Simulation summary

optB88-vdW predicts that the (111) surface of ScRh3 in Pm-3m (6.7 Å film) (remark: doubtful: it includes the strain energy of another functional's geometry) has a surface energy per unit area of 2.1 J/m².
HSE06 predicts that a (1 0 0) slab of LaPdGe₂Si in I4mm (8.9 Å film) (remark: doubtful: it includes the strain energy of another functional's geometry) has a surface energy per unit area of 0.9 J/m².
r2SCAN gives a (101̄0) slab of Cs₂ThI₆ in P3̄m1 (21.7 Å film) a surface energy per unit area of 0.1 J/m².
LDA gives a (0 0 1) slab of ScAgTe₂ in P4̄2₁m (13.7 Å film) (remark: doubtful: it includes the strain energy of another functional's geometry) a surface energy per unit area of 0.4 J/m².
HSE06 predicts that a (112̄0) slab of BaNiCu₂ in R3̄m (6.2 Å film) (remark: doubtful: it includes the strain energy of another functional's geometry) has a surface energy per unit area of 0.8 J/m².
r²SCAN+rVV10 gives a (112̄0) slab of Ni₂CuIn₂ in P3m1 (4.2 Å film) a surface energy per unit area of 1.3 J/m².
LDA (VWN) gives a (112̄0) slab of Pt₂CuZn in R3̄m (8.3 Å film) (remark: doubtful: it includes the strain energy of another functional's geometry) a surface energy per unit area of 2.1 J/m².
HSEsol+SOC predicts that a (1 0 0) slab of YTaGe in P4/nmm (6.0 Å film) (remark: doubtful: it includes the strain energy of another functional's geometry) has a surface energy per unit area of 2.1 J/m².
r2SCAN predicts that a (1 0 0) slab of TaAsO₅ in P4/n (16.6 Å film) has a surface energy per unit area of 1.3 J/m².
TM predicts that the (110) surface of Ir2Sn3 in C2/c (10.3 Å film) (remark: doubtful: it includes the strain energy of another functional's geometry) has a surface energy per unit area of 1.4 J/m².
PBEsol predicts that a (0 0 1) slab of silver selenate (Ag₂SeO₄) in Fddd (12.5 Å film) has a surface energy per unit area of 0.3 J/m².
PBEsol predicts that the (010) surface of Mg2PdAu6 in C2/m (7.9 Å film) has a surface energy per unit area of 1.3 J/m².
r2SCAN gives the (100) surface of Zr2N2O in I4/mmm (10.0 Å film) a surface energy per unit area of 1.1 J/m².
HSE06 gives a (1 0 0) slab of InAu₅Sb₂ in P2₁/m (9.7 Å film) (remark: doubtful: it includes the strain energy of another functional's geometry) a surface energy per unit area of 0.3 J/m².
r2SCAN gives the (100) surface of Li2BaSiTe4 in I-42m (11.2 Å film) a surface energy per unit area of 0.3 J/m².
r2SCAN gives a (1 0 0) slab of LaCoN₃ in P1̄ (12.1 Å film) a surface energy per unit area of 0.7 J/m².
r2SCAN predicts that a (112̄0) slab of Hf₂PSe in R3m (7.2 Å film) has a surface energy per unit area of 1.3 J/m².
SCAN+rVV10 gives a (1 0 0) slab of ScAsS in P4/nmm (9.1 Å film) (remark: doubtful: it includes the strain energy of another functional's geometry) a surface energy per unit area of 1.2 J/m².
HSE06 predicts that the (100) surface of TlSe-type InGaSe2 in I4/mcm (12.1 Å film) (remark: doubtful: it includes the strain energy of another functional's geometry) has a surface energy per unit area of 0.1 J/m².
MACE-MPA-0 (machine-learned potential) gives a (0 1 0) slab of Pb₄S₃Se in P2₁/m (6.3 Å film) a surface energy per unit area of 0.4 J/m².
HSE06 gives a (1 1 0) slab of TaPtZn₂ in P4mm (8.0 Å film) (remark: doubtful: it includes the strain energy of another functional's geometry) a surface energy per unit area of 1.8 J/m².
LDA predicts that a (1 0 0) slab of LiMgBN₂ in I4̄m2 (7.6 Å film) (remark: doubtful: it includes the strain energy of another functional's geometry) has a surface energy per unit area of 0.8 J/m².
HISS predicts that a (1 1 0) slab of Fe₂CoPtB₂ in Fmm2 (5.5 Å film) (remark: doubtful: it includes the strain energy of another functional's geometry) has a surface energy per unit area of 1.9 J/m².
r2SCAN gives a (1 1 1) slab of Ti₆In₂N in Fm3̄m (19.1 Å film) a surface energy per unit area of 1.8 J/m².
PBEsol predicts that a (1 0 0) slab of BaAg₂In₂ in P4/nmm (7.2 Å film) (remark: doubtful: the cells may differ in a second way, such as a distortion that only some of them made, so their differences needn't come from the stated change) has a surface energy per unit area of 0.7 J/m².
r²SCAN+SOC predicts that the (001) surface of BaIr4Si4 in I4/m (8.2 Å film) (remark: doubtful: it includes the strain energy of another functional's geometry) has a surface energy per unit area of 1.6 J/m².
r2SCAN predicts that the (010) surface of RuRhTe4 in P21/c (12.8 Å film) has a surface energy per unit area of 0.6 J/m².
HSE06 gives a (0 0 1) slab of pyrite-type SiN₂ (8.9 Å film) a surface energy per unit area of 2.5 J/m².
r2SCAN gives a (112̄0) slab of Sc₄Pt₃Ga in R3̄m (4.6 Å film) a surface energy per unit area of 1.2 J/m².
PBEsol gives a (1 1 0) slab of AgCu₆ in Immm (4.2 Å film) a surface energy per unit area of 1.5 J/m².
r2SCAN gives a (1 0 0) slab of Ru₂Ir₃Co₂ in C2/m (8.7 Å film) a surface energy per unit area of 2.5 J/m².
PBEsol gives a (0 0 1) slab of thulium monosulfide (TmS) in Fm3̄m (5.5 Å film) a surface energy per unit area of 0.7 J/m².